DFT results

* PdRh2Pt (I-4m2): DFT (r2SCAN) volume 14.4 Å³/atom
* ordered Ga0.5Al0.5As0.75Sb0.25 (Fmm2): HISS theoretical band gap 1.67 eV
* Al2Se5 (I4/m): DFT (LDA) mean electronic relative permittivity 10.65, long-wavelength refractive index (mean over directions) 3.264
* AlBN2 (P-4m2): TASK theoretical band gap 4.23 eV
* YZn2Al (R-3m), with the lattice vectors of YPd2Al: DFT (r2SCAN) density of states within about 0.2 eV of the Fermi level 0.393 states/eV per atom, mean Fermi velocity 6.512 10⁵ m/s, Drude plasma energy (mean over directions) 5.241 eV, Drude plasma energy (in the basal plane) 4.815 eV, Drude plasma energy (along c) 6.002 eV, resistivity times mean free path, ρλ (mean over directions) 13.36 10⁻¹⁶ Ω m²
* K2SnHfSe4 (P2/m), +2.25% shear, axes [100] and [010]: PET-MAD-S 1.6 (machine-learned potential) lowest optical phonon at the zone centre (negative if imaginary) 57.13 cm⁻¹
* KNaAu2S2 (Amm2): vdW-DF theoretical smallest direct gap 2.226 eV
* ordered MgAs0.5P1.5 (C2): PET-OMat-S (machine-learned potential) energy of formation -0.36 eV/atom
* SrCdF4 (Cmc21): DFT-PBEsol mean electron mass 0.58 m_e
* Zr4InO2S (P-6m2): DFT (LDA) energy of formation -1.95 eV/atom
* BaPtTeO6 (P312): MS1 volume 15.7 Å³/atom
* KVBr5Cl (Imm2): DFT (r2SCAN) (remark: doubtful) hole mass (harmonic mean over directions) 1.432 m_e
* In2AlP2As (I-4m2), at 1 GPa: DFT (r2SCAN) volume 24.3 Å³/atom
* BaSn2 (Fd-3m): DFT (r2SCAN) (remark: doubtful) density of states within about 0.2 eV of the Fermi level 0.582 states/eV per atom
* NaCaAsO4 (I-4): DFT-PBEsol (remark: without LO-TO splitting) top optical phonon 800 cm-1
* ordered TlI0.5Cl0.5 (Amm2), (001) biaxial strain, ε = +0.5%: r²SCAN+rVV10 volume 34.8 Å³/atom
* Hf2WN3 (I4/mmm): DFT (LDA) density of states within about 0.2 eV of the Fermi level 0.416 states/eV per atom
* Ca2MgIn3Zn4 (C222): r²SCAN+rVV10 theoretical band gap 0.00 eV
* AlHCl (I4/mmm): DFT-PBEsol lowest optical phonon at the zone centre (negative if imaginary) 20.32 cm⁻¹, mean electronic relative permittivity 4.991, long-wavelength refractive index (mean over directions) 2.234, birefringence (extraordinary less ordinary index) -0.381
* permingeatite (Cu3SbSe4): DFT-PBEsol lowest optical phonon at the zone centre (negative if imaginary) 58.59 cm⁻¹
* W3Rh (Pm-3m): DFT-PBEsol elastic constant C44 148.2 GPa, Drude plasma energy (mean over directions) 8.079 eV, resistivity times mean free path, ρλ (mean over directions) 4.820 10⁻¹⁶ Ω m², Poisson's ratio (Hill average) 0.362, longitudinal speed of sound in a polycrystal 4.937 km/s, transverse speed of sound in a polycrystal 2.293 km/s
* ZnCdSSe (Cm), +1% biaxial strain in the (001) plane, other dimensions held: DFT-PBEsol (remark: without LO-TO splitting) top optical phonon 291 cm-1
* MoCoPt2 (Cmcm): SevenNet-0 (machine-learned potential) transverse speed of sound in a polycrystal 1.831 km/s, elastic Debye temperature 253.0 K
* CaMg3H4N4 (P2): SOGGA volume 10.3 Å³/atom